Simulation summary

CrAsS$_3$ in #12; r2SCAN+rVV10; energy barrier for interlayer sliding 4.68 meV Å⁻²; barrier height for layer gliding (at the higher-barrier gap where there are two) 4.68 meV Å⁻²
Mg$_2$In$_2$S$_5$ in #164; optB86b-vdW; net spin moment 0.00 μ_B/atom
GdV$_2$O$_4$ (213) in #141; DFT-r2SCAN; surface energy γ 1.51 J m-2
BeZnSi2P4 in I-4; AMSET (on HSE06's bands); electron mobility (μ$_e$) in the PD 821.7 cm²/(V s); hole mobility in the photodiode 421.1 cm²/(V s)
MgGeAs$_2$ in #122; r2SCAN's bands fitted to HSE06's (with spin-orbit coupling); HSE06+SOC band gap of the bands used 1.56 eV
La2GaP in Cmcm; Boltzmann equation in the hybrid HSE06; HSE06 BTE fraction of phonon thermal conductivity arising from intermode tunneling at 300 K 2.25 %; average phonon linewidth-to-frequency ratio at 300 K from the Boltzmann transport equation with HSE06 1.57 %
BaZrTe$_3$ (001) in #62; DFT-r2SCAN; surface energy γ 0.39 J m-2
Lu4Al2O9 in P21/c, gap: HSE06, wavelength: 589, thickness: 500; r2SCAN with independent particles and HSE06's gap, at long wavelengths; index of refraction n(λ → ∞) at the independent-particle level 1.837; long-wavelength birefringence in the independent-particle approximation 0.021
AgGa$_2$AsSe$_2$ in #119; DFT-HSE06; calculated E$_g$ (direct) 0.84 eV; ρ$_{calc}$ 5.44 g/cc; energy relative to competing phases 23 meV/atom
MgSb$_4$Te$_7$ in #164; r2SCAN+rVV10; MFP below which phonons contribute 50% of κ$_{lat}$ at 300 K (r²SCAN, BTE) 10.9 nm; Tr(κ$_L$)/3 of the isotopically pure material at 300 K (BTE, r2SCAN functional) 1.26 W/(m K); Γ$_{4ph}$/Γ$_{total}$ of heat-carrying phonons at 300 K (r2SCAN, BTE) 8.5 %; max. principal κ$_L$ (300 K, BTE, r2SCAN) 1.67 W/(m K)
V3B4 in Immm; anisotropic Eliashberg theory in r2SCAN; T$_c$ (anisotropic Eliashberg, r2SCAN, any SOC correction included) 0.0 K
YMg$_2$In$_3$ in #65; DFT-r2SCAN; G 36 GPa; elastic modulus 90 GPa
Fe$_{11}$Si$_5$ in #221; DFT-r2SCAN; formation energy per atom -0.17 eV/atom
YBO$_3$ (310) in #63; DFT-r2SCAN; surface energy γ 0.91 J m-2
Er$_2$CuGe$_4$O$_{12}$ (121) in #2; DFT-r2SCAN; surface energy γ 0.97 J m-2
NaCu$_2$O$_2$ in #62; DFT-r2SCAN; calculated E$_g$ (direct) 0.99 eV
μ-Nb$_6$Fe$_7$ (10$\bar{1}$4) in #166; DFT-r2SCAN; surface energy γ 2.74 J m-2
Y3GaSe2 in Immm; anisotropic Eliashberg theory in r2SCAN; T$_c$ (anisotropic Eliashberg, r2SCAN, any SOC correction included) 0.0 K
Na2CuP in Cmcm; DFT-HSE06; calculated E$_{gap}$ 1.32 eV
Co3B in Pnma; DFT-r2SCAN; formation energy per atom -0.11 eV/atom
BiPtSe in P213, (100) surface; RPBE; adsorption energy of atomic hydrogen at the GGA-RPBE level -0.27 eV
NaZn$_2$GaTe$_4$ in #121; DFT-r2SCAN; G 13 GPa; elastic modulus 36 GPa
Sr$_2$Cd$_6$In (110) in #63; DFT-r2SCAN; surface energy γ 0.66 J m-2
LaMnSbO in #129; DFT-r2SCAN; formation energy per atom -2.02 eV/atom